First-principles data

Q: What does r2SCAN+U give for Ni2MnFe3(PO4)6 [R3]?
A: The 3d-projected local density of states at the Fermi level per eV per nickel atom is 0.077, the 3d-projected local density of states at the Fermi level per eV per manganese atom is 0.029, the 3d-projected local density of states at the Fermi level per eV per iron atom is 0.26, the 3p-projected local density of states at the Fermi level per eV per phosphorus atom is 0.003 and the 2p-projected local density of states at the Fermi level per eV per oxygen atom is 0.31.